Calculated properties

Formula, Space group, Theory, Remark, Result, experiment
fcc rhodium, -, PW91, -, C44 176.6 GPa, "C44 184 GPa (fcc, 300 K)"
MnFePtNi9, P3m1, MACE-MPA-0 (machine-learned potential), -, C44 80.26 GPa, -
SrTiO3, R3m, PET-OMAD-S (machine-learned potential), doubtful: the cell is unstable against strain in DFT, C44 48.98 GPa; Hill-averaged Poisson ratio 0.290; longitudinal wave speed c_L in a polycrystal 6.785 km s⁻¹; shear sound speed (polycrystalline) 3.690 km s⁻¹; Debye temperature Θ_D from the average sound velocity 538.5 K, "SrTiO3 (Pm-3m): Poisson's ratio 0.23, Debye temperature 490 K; SrTiO3 (perovskite, Pm-3m): longitudinal speed of sound 8.029 km/s (298 K, Hill average of single-crystal elastic constants, ultrasonic pulse); SrTiO3 (perovskite, cubic, Pm-3m): transverse speed of sound 4.778 km/s (298 K, Hill average of single-crystal constants, ultrasonic pulse)"
AgNi, P3m1, EAM (force field), -, C44 33.98 GPa; Hill-averaged Poisson ratio 0.354; longitudinal wave speed c_L in a polycrystal 4.162 km s⁻¹; shear sound speed (polycrystalline) 1.978 km s⁻¹; Debye temperature Θ_D from the average sound velocity 271.8 K, -